## melt-quenched amorphous As14Si15Te71
a learned potential results
density: 4.998 g/cm3
atomic number density: 28.587 atoms/nm³
average number of nearest neighbors per atom: 2.566

## amorphous Ti48La35Hf17 oxide
r2SCAN+rVV10 results
remark: a learned potential made the glass
density: 5.87 g/cm3